[r2SCAN+U] Np₃O₁₂TeTl₂ (P1̄): net magnetization = 0.17 μB/atom
[r2SCAN] AuMg₂Y (Cmcm): Vzz at the Au nucleus = 6.83 ×10²¹ V/m², gold electric field gradient (EFG) asymmetry parameter = 0.33, magnitude of the Au quadrupole coupling constant = 90.3 MHz, frequency of the uppermost Au NQR line = 45.9 MHz
[r2SCAN] Ba2CaB6O12 (R-3c), at 300 K: phonon thermal conductivity (κph) = 2.5 W m-1 K-1, lattice thermal conductivity κ_pure of isotopically pure material = 2.5 W m-1 K-1, lattice thermal conductivity at a grain size of 100 nm = 1.9 W m-1 K-1, thermal diffusivity of the lattice = 1.2 mm²/s, heat-capacity-weighted anharmonic linewidth (% of frequency) = 2.5
[r2SCAN with spin–orbit coupling] Al₃Mn₂Nb₃ (Immm): μ_orb of Mn (spins ∥ b) = 0.012 μB, orbital moment per Mn atom (M ∥ a) = 0.006 μB